Computed values

| Crystal | Space group | Theory | Calculated surface bandgap E$_{g}$ [eV] |
|---|---|---|---|
| Be2SnGeP4 | I-4 | a search for surface states (r²SCAN) | 0.60 |
| Mg$_{3}$ZnO$_{4}$ | Pm$\bar{3}$m, cubic | a search for surface states (r²SCAN) | 2.27 |